crystal & system & method & remark & result \\
\hline
bare Mo(110) & reaction MoO2Cl2 → MoO2Cl* + Cl* at a full inhibitor layer of phenol (bound by phenol → C6H5O* + ½ H2; 2.6 per nm²), 1.54 nm² cell & optB88-vdW//r2SCAN+rVV10 & not checked against measurements; from a constrained structure, not a true saddle & energy of the transition state with respect to the separated reactants 0.22 eV; activation barrier from the adsorbed state 0.90 eV \\
bare Cu(111) surface & reaction Ru(EtCp)2 → Ru(EtCp)* + EtCp* (Ru(EtCp)2 = bis(ethylcyclopentadienyl)ruthenium) at a full inhibitor layer of hexanethiol (bound by HexSH → C6H13S* + ½ H2; 6.1 per nm²), 1.48 nm² cell & r2SCAN+rVV10 & not checked against measurements; from a constrained structure, not a true saddle; the inhibitors move aside, over an unknown barrier & energy of the transition state with respect to the separated reactants 11.17 eV; activation barrier from the adsorbed state 11.63 eV; inhibitor-induced shift in transition-state energy (inhibited minus uninhibited surface, each at its best site) 11.30 eV \\